Computed values

Formula	Space group	Case	Theory	Remark	Result
Mg2Ag5In	Pbam	-	r2SCAN	-	theoretical bandgap energy 0.00 eV
BaGe<sub>2</sub>O<sub>5</sub>	Cmce, #64	gap: HSE06, wavelength: 589, thickness: 500	an independent-particle absorption spectrum (r2SCAN, shifted to HSE06's gap)	-	theoretical offset of the absorption edge above E<sub>g</sub> 0.30 eV; refractive index at a wavelength of 589 nm 1.92; Δn(589 nm) 0.031
Li4TeO5	P-1	(001) surface	r2SCAN	-	H<sub>2</sub>O adsorption energy (ΔE<sub>ads</sub>) at a cationic metal or metalloid center -1.00 eV; NH<sub>3</sub> adsorption energy (ΔE<sub>ads</sub>) at a cationic metal or metalloid center -0.88 eV; cation-site adsorption energy of H<sub>2</sub>O relative to that of NH<sub>3</sub> -0.12 eV
MgPt<sub>5</sub>	Cmmm, #65	compare: elements	PBEsol	-	volume calculated with the PBEsol functional 14.97 Å³ per atom; E<sub>f</sub> (PBEsol) -0.396 eV/atom
Sr<sub>24</sub>Ca<sub>7</sub>PbO<sub>32</sub>	R3m, #160	-	PBE0	-	crystallographic density D<sub>x</sub> 4.89 g/cm³; energy above the lowest-energy combination of other phases 33 meV per atom
Bi<sub>2</sub>(SeO<sub>3</sub>)<sub>2</sub>(SeO<sub>4</sub>)	C2/c, #15	-	G0W0 from r2SCAN	-	bandgap calculated with G0W0 5.72 eV
monoclinic Gd<sub>2</sub>MoO<sub>6</sub>	-	-	r2SCAN+U+rVV10	the magnetic order is undecided	largest local moment 6.84 Bohr magnetons; spontaneous magnetization 0.00 T; FM stabilisation energy against the most favourable competing order -2 meV per magnetic atom
CuSe6Cl2	P-1	-	r2SCAN	-	theoretical minimum direct band gap 0.68 eV